formula  space group  method  result
ordered In0.375Ga0.125Al0.5Sb0.875As0.125  Pm  LDA  computed electronic band gap 0.00 eV
rock-salt ZrN  -  HSE06  density of electronic states g(E) within roughly 0.4 eV on either side of the Fermi level 0.284 states/eV per atom